First-principles data

[r²SCAN+rVV10] OH-terminated amorphous SiO₂ (4.1 OH nm⁻²), band of the N-C stretch of CH3 bonded to N (mixed with the N-C stretch of CH2 bonded to C and N; skeletal bend at Hf bonded to three N and O; the 2nd highest in wavenumber of 3 such; one mode per cell) at the reacting site after the step O-H* + Hf(NEtMe)4 → O-Hf(NEtMe)3* + HNEtMe, cell covering 1.5 square nanometres (remark: one small patch, and a learned potential made the glass; the product may have lower forms): average length of the bonds undergoing the stretching vibration = 1.455 angstrom, longitudinal Cartesian force constant between the bonded atoms = 19.8 eV/Å², contrib. of named motion to band = 36 %
[rev-vdW-DF2] clean Si(001)-(2×1) surface, band of the symmetric Ge-Si stretch of SiH2 bonded to two Ge (one mode per cell) at the reacting site after the step SiH2(g) → SiH2* (at neighbouring atoms of two dimers in one row (bare Ge and bare Ge)), cell covering 2.4 square nanometres (remark: the product may have lower forms): average length of the bonds undergoing the stretching vibration = 2.471 angstrom
[PBEsol] β-Si3N4(0001) with 6.0 NH2 and 6.0 NH per nm², band of the C-H stretch of CH bonded to two C and Hf (8 modes per cell) at the reacting site after the step N-H* + Hf(MeCp)2Me(OMe) → N-Hf(MeCp)2(OMe)* + CH4, 1.5 nm² cell (remark: the product may have lower forms): average length of the bonds undergoing the stretching vibration = 1.091 angstrom
[PBEsol] hydroxylated α-Al2O3(0001), with 15.3 bridging OH per nm², band of the C-C stretch of CH bonded to two C and Hf (mixed with the C-C stretch of CH bonded to two C; bend of CH bonded to two C and Hf; the 3rd highest in wavenumber of 4 such; one mode per cell) at the reacting site after the step O-H* + Hf(MeCp)2Me(OMe) → O-Hf(MeCp)2(OMe)* + CH4, 1.4 nm² cell (remark: the product may have lower forms): average length of the bonds undergoing the stretching vibration = 1.446 angstrom
[rev-vdW-DF2] Ge(100)-(2×1), with one OH and one H on each dimer, and every OH on the same side of the row, band of the O-H stretch of hydrogen-bonded OH bonded to Ge (one mode per cell) at the reacting site after the step O-H* + Hf(NMe2)4 → O-Hf(NMe2)3* + HNMe2, 1.3 nm² cell (remark: the product may have lower forms): average length of the bonds undergoing the stretching vibration = 1.004 angstrom
[rev-vdW-DF2] bare GaAs(110), band of the Hf-Cl stretch of Cl bonded to Hf (the lower in wavenumber of 2 such; 2 modes per cell) at the reacting site after the step HfCl4 → HfCl3* + Cl*, 1.4 nm² cell (remark: the product may have lower forms): average length of the bonds undergoing the stretching vibration = 2.332 angstrom